{"formula": "reaction Al(CH3CH(CH2)CH3)3F* + TiF3* → Al(CH3CH(CH2)CH3)2F* + Ti(CH3CH(CH2)CH3)F3* on Al-terminated γ-TiAl(110)", "xc": "harmonic transition-state theory on RPBE//rev-vdW-DF2", "remark": "may include the slab's own magnetism", "log10 of the forward rate constant in s⁻¹ (200 °C, per site at unit coverages)": 6.2, "log10 of the forward rate constant in s⁻¹ (300 °C, per site at unit coverages)": 7.2, "log10 of the forward rate constant in s⁻¹ (400 °C, per site at unit coverages)": 8.0}
{"formula": "transition state in the aqueous oxidation of the Si-H bond of Si(SiH3)3-H (a cluster model of silicon) by H2O2 with HCl", "case": "3 further explicit waters, etchant at 1 mol/L, its parts already together, one-step oxidation; at this point: Si-O forms, H-O forms, Si-H breaks, O-O breaks and H transfer", "xc": "ωB97M-V/SMD//B3LYP-D4", "remark": "probably too high, as this functional overestimates saddles with a long O-O bond", "Si-H Wiberg bond order (bond to the leaving group)": 0.68, "intrinsic atomic orbital charge on the central Si [e]": 0.05, "intrinsic atomic orbital charge on the leaving H [e]": -0.01, "Si-O Wiberg bond order (forming bond)": 0.11}
{"formula": "TlCu2S2", "sg": "I4/mmm, #139", "case": "structure optimized with r2SCAN", "xc": "LAK + Boltzmann transport with a constant mean free path", "remark": "the same calculation in r2SCAN missed its lab check; so anisotropic that a polycrystal's value can lie far from the mean", "apparent carrier density from the size of the mean Hall coefficient at 295 K [×10²² cm⁻³]": 1.63, "Hall mobility at 295 K per nm of mean free path [cm²/(V s)]": 1.74}
{"formula": "SiF2(CH3)2 adsorbed on W(110)", "xc": "detailed balance with unit sticking on rev-vdW-DF2", "remark": "this method missed its lab check on binding energies", "log10 of the desorption rate constant in s⁻¹ (200 °C)": 11.9, "log10 of the desorption rate constant in s⁻¹ (300 °C)": 12.6, "log10 of the desorption rate constant in s⁻¹ (400 °C)": 13.0}
{"formula": "adsorbate-free Ru(0001)", "case": "surface Ru atom (bonded to 9 Ru, and to N of the adsorbate; 0.1 Å above the adsorbate-free surface's top heavy atom; one of 3 alike) beside adsorbed atomic N, surface coverage 0.99 nm⁻²", "xc": "PBEsol ΔSCF on r²SCAN+rVV10 geometries", "core-level Ru 3d5/2 binding energy (from the Fermi level, calibrated to one measured line) [eV]": 279.96, "core-level Ru 3d5/2 binding-energy shift (relative to the substrate's own line) [eV]": -0.03}
{"formula": "amorphous oxide with a metal composition of In:Ga:Zn = 1:1:2", "case": "O atom (bonded to 3 Zn; to 4 Zn without the defect; 2.59 Å from the defect) at an O vacancy holding one H (charge +1; as H on metal; the missing O was bonded to 1 In, 1 Ga and 2 Zn; nearest metals Zn at 1.9 Å, Ga at 1.9 Å, In at 2.2 Å, Zn at 2.4 Å and In at 3.4 Å)", "xc": "r2SCAN meta-GGA", "remark": "not checked against measurements; a learned potential made the glass; without the cell's charged background, about 0.2 eV higher per unit of positive charge; with the core hole its sign may differ", "initial-state O 1s binding-energy shift (relative to its element's mean in the defect-free film) [eV]": 0.17, "initial-state O 1s binding-energy shift (relative to the same atom without the defect) [eV]": 0.21}
{"formula": "F on O's site in amorphous In-Ga oxide (In:Ga = 3:1)", "case": "at an O site originally bonded to Ga at 1.91 Å, In at 2.20 Å, In at 2.21 Å, In at 2.33 Å", "xc": "HSE06 (relaxed in HSE06)", "remark": "a learned potential made the glass; not checked against measurements; one site in one model", "transition level below conduction band (+1/-1) [eV]": -0.71}
{"formula": "non-crystalline In2O3", "case": "In atom (bonded to 6 O; 2.83 Å from the defect) at interstitial H (charge +1; as a hydroxyl; nearest metals In at 2.7 Å, In at 2.7 Å, In at 2.8 Å, In at 3.1 Å and In at 3.3 Å)", "xc": "r2SCAN meta-GGA", "remark": "such values missed their lab check, which had only other elements; a learned potential made the glass; includes a lasting rearrangement of the glass; the sign means little, as η is near 1", "quadrupole coupling C_Q of ¹¹⁵In [MHz]": 121, "field-gradient asymmetry η": 0.92}
{"formula": "AlFI* → AlI* + F* on the Al-terminated Al3Ti(110) surface", "xc": "rev-vdW-DF2", "Al-F distance in the transition state (breaking bond) [Å]": 2.68, "magnitude of the transition state's imaginary frequency (rigid slab) [cm-1]": 94, "net Bader charge on the adsorbate in the transition state [e]": -1.13, "zero-point correction to the forward barrier [eV]": -0.02}
{"formula": "In2O3 (Ia-3) with Ga on 1.56% of the In sites (4.8×10²⁰ cm⁻³)", "case": "periodic array of neutral dopants, site beside 6 O, at the undoped r2SCAN lattice, a competing form, moved to the site beside 6 O, site symmetry 2", "xc": "r2SCAN meta-GGA", "remark": "not checked against measurements", "energy relative to the preferred form with site symmetry -3 [eV]": 0.10, "mean nearest-neighbor distance of Ga [Å]": 2.068, "shortest nearest-neighbor distance of Ga [Å]": 2.000, "longest nearest-neighbor distance of Ga [Å]": 2.130, "displacement of Ga from the lattice site [Å]": 0.01}
{"formula": "bare Ru(0001) vs. methylated a-SiO2 as a SiOCH model (2.8 nm⁻² Si-CH3, 1.4 nm⁻² OH)", "case": "initial uptake of bis(ethylcyclopentadienyl)ruthenium after the inhibitor acetic acid (100 Pa; a layer with a one-molecule gap in each cell wherever it stays, which leaves SiOCH with none), precursor gas at 10 Pa", "xc": "transition-state theory on rev-vdW-DF2//r²SCAN+rVV10 (no better than guessing on published processes)", "remark": "this method missed its lab check on sticking probabilities; first steps on ideal surfaces, not a film's selectivity; one patch of a glass that a learned potential made; the slab may have a lower form; this approach missed its lab check on selectivity; uptake on Ru(0001) is rough; uptake on SiOCH may be too high", "log10 of the uptake rate on Ru(0001) over that on SiOCH (250 °C)": 7.1, "log10 of the uptake rate on Ru(0001) over that on SiOCH (350 °C)": 5.2}
{"formula": "two-atom system of uncharged Li and Ga in free space", "case": "ΔE = E_pair − ΣE_atom, lowest electronic state identified", "xc": "scalar-relativistic r²SCAN", "remark": "not checked against measurements", "interaction energy (0.07 Å apart) [eV]": 11313.7, "interaction energy (0.1 Å apart) [eV]": 6625.2, "interaction energy (0.125 Å apart) [eV]": 4621.0, "interaction energy (0.15 Å apart) [eV]": 3366.0, "interaction energy (0.2 Å apart) [eV]": 1924.1, "interaction energy (0.25 Å apart) [eV]": 1180.9}
{"formula": "reaction Al(CH3CH(CH2)CH3)2(Me-amd)* → Al(CH3CH(CH2)CH3)2* + Me-amd* on Al-terminated RuAl(100)", "case": "Me-amd: N,N'-dimethylacetamidinate", "xc": "harmonic transition-state theory on rev-vdW-DF2", "remark": "this method missed its lab check on barriers; no saddle was found on the path", "log10 of the forward rate constant in s⁻¹ (200 °C)": 12.0, "log10 of the forward rate constant in s⁻¹ (300 °C)": 12.4, "log10 of the forward rate constant in s⁻¹ (400 °C)": 12.7, "log10 of the backward rate constant in s⁻¹ (300 °C, per site at unit coverages)": 10.1, "log10 of the reaction probability per collision from the gas (300 °C)": 0.0}
{"formula": "the reaction CH3CH2C(O)CHCHC* + O* → CH3CHC(O)CHCHC* + OH* on Rh(211)", "xc": "harmonic transition-state theory on RPBE//rev-vdW-DF2", "log10 of the forward rate constant in s⁻¹ (200 °C, per site at unit coverages)": 4.6, "log10 of the forward rate constant in s⁻¹ (300 °C, per site at unit coverages)": 6.2, "log10 of the forward rate constant in s⁻¹ (400 °C, per site at unit coverages)": 7.3, "log10 of the backward rate constant in s⁻¹ (300 °C, per site at unit coverages)": 3.7}
{"formula": "N2H4(a) → 2 NH2(a) over Cu(111)", "xc": "r²SCAN+rVV10//rev-vdW-DF2", "remark": "not checked against measurements", "reaction energy (each species adsorbed separately) [eV]": -1.27}
{"formula": "amorphous Si3N4 surface with 4.3 NH2 nm⁻² and 4.3 NH nm⁻²", "case": "reaction W(CO)6 → WC6O6* (in which the surface's Si-N bond parts), 1.16 nm² surface unit cell, gas-phase pressure of 10 Pa", "xc": "transition-state theory on HSE06-D3(BJ)//r²SCAN+rVV10", "remark": "r2SCAN+rVV10 missed its lab check on sticking probabilities; its edge-sharing tetrahedra may be unusually reactive; one patch of a glass that a learned potential made; the slab has a lower form", "log10 of the rate constant of the reaction from the adsorbed state in s⁻¹ (250 °C)": -0.1}